Computed values

compound & space group & theory & result & experiment \\
\hline
NaTl(BH$_4$)$_2$ & R$\bar{3}$m & r²SCAN & density 3.22 g/cm³; ΔE vs. competing phases 16 meV/atom; cohesion energy 3.07 eV per atom & - \\
ScMoC$_2$ & Cmcm & r²SCAN & density 6.09 g/cm³; ΔE vs. competing phases -44 meV/atom; cohesion energy 6.72 eV per atom; density of states at the Fermi energy 0.17 per eV per atom & - \\
Ba3Sn2S & Cmmm & r²SCAN & density 4.93 g/cm³; cohesion energy 3.90 eV per atom; density of states at the Fermi energy 0.469 per eV per atom & - \\
LiMg4Sb3 & P-31m & r2SCAN+rVV10 & density 3.95 g/cm³; cohesion energy 2.66 eV per atom & - \\
1T-niobium(IV) selenide & P$\bar{3}$m1 & r2SCAN+rVV10 & density 6.30 g/cm³; ΔE vs. competing phases 46 meV/atom; cohesion energy 5.02 eV per atom; density of states at the Fermi energy 0.60 per eV per atom & NbSe2 (2H, P63/mmc): density = 6.3 g/cm³ \\
RbNa(BF$_4$)F & P3m1 & GGA-PBEsol & density 3.21 g/cm³ & - \\
CsBa$_3$SnBi & R3m & r²SCAN & density 4.59 g/cm³; ΔE vs. competing phases 96 meV/atom; cohesion energy 2.81 eV per atom & - \\
Co2AsS3 & P21 & GGA-PBEsol & density 5.96 g/cm³; density of states at the Fermi energy 0.68 per eV per atom & - \\
CdReCO6 & P-1 & r²SCAN & density 4.96 g/cm³; ΔE vs. competing phases 89 meV/atom; cohesion energy 5.23 eV per atom & - \\
Ca$_2$Ir$_2$Ge & C2/m & r²SCAN & density 8.50 g/cm³; ΔE vs. competing phases 251 meV/atom; cohesion energy 4.92 eV per atom; density of states at the Fermi energy 0.45 per eV per atom & - \\
barium metaniobate & P4 & r²SCAN & density 5.47 g/cm³; ΔE vs. competing phases 21 meV/atom; cohesion energy 6.65 eV per atom & BaNb2O6 (phase not stated): density = 5.44 g/cm³ \\
TlScOF$_2$ & P4/mmm & r²SCAN & density 6.87 g/cm³; ΔE vs. competing phases 105 meV/atom; cohesion energy 5.24 eV per atom & - \\
KSbCl$_4$ & Cmc2$_1$ & r2SCAN+rVV10 & density 2.77 g/cm³; ΔE vs. competing phases 47 meV/atom; cohesion energy 2.97 eV per atom & - \\
TcSiP & Cmc2$_1$ & r²SCAN & density 6.07 g/cm³; cohesion energy 5.29 eV per atom & - \\
YRuRhB$_2$ & Fdd2 & GGA-PBE & density 7.25 g/cm³; ΔE vs. competing phases 8 meV/atom; cohesion energy 6.48 eV per atom; density of states at the Fermi energy 0.27 per eV per atom & - \\
InAl$_2$N$_3$ & Cmc2$_1$ & r2SCAN+rVV10 & density 4.94 g/cm³; ΔE vs. competing phases 4 meV/atom; cohesion energy 5.25 eV per atom & - \\
ZrSiSe & P4/nmm & r2SCAN+rVV10 & density 5.91 g/cm³; ΔE vs. competing phases -110 meV/atom; cohesion energy 5.74 eV per atom; density of states at the Fermi energy 0.09 per eV per atom & density = 5.98 g/cm³ (tetragonal, X-ray density) \\
KLi$_2$PS$_4$ & I$\bar{4}$2m & r²SCAN & density 2.05 g/cm³ & - \\
CsLaNb2O7 & Pmc21 & r²SCAN & density 5.50 g/cm³; ΔE vs. competing phases 2 meV/atom; cohesion energy 6.50 eV per atom & - \\
yttrium(III) carbonate & C2 & r²SCAN & density 3.66 g/cm³; cohesion energy 6.37 eV per atom & - \\
TaWB$_2$ & Amm2 & LDA & density 15.34 g/cm³; density of states at the Fermi energy 0.34 per eV per atom & - \\
caesium hydride & Cmcm & r²SCAN & density 3.73 g/cm³; ΔE vs. competing phases 23 meV/atom & CsH (rock salt, Fm-3m): density = 3.42 g/cm³ (direct determination) \\
KGeP & P6$_3$mc & r2SCAN+rVV10 & density 3.19 g/cm³; cohesion energy 3.24 eV per atom & - \\
K$_3$Na$_2$Hg$_3$ & P6$_3$/mcm & r2SCAN+rVV10 & density 4.63 g/cm³; ΔE vs. competing phases 24 meV/atom; cohesion energy 1.07 eV per atom; density of states at the Fermi energy 0.41 per eV per atom & - \\